DFT results

According to SG4, MgZnTe2 (space group I-42d) (-0.5% biaxial strain in the (110) plane) has an energy difference ΔE with respect to the unstrained lattice of 0.352 meV per atom and a ⟨σ_∥⟩ (tension positive) of -0.334 GPa.
According to r2SCAN, vacancy-ordered double perovskite Rb2SnCl6 (uniaxial [001] strain of +2%) has an energy difference ΔE with respect to the unstrained lattice of 0.542 meV per atom and a stress along the uniaxial loading direction (positive for tension) of 0.302 GPa.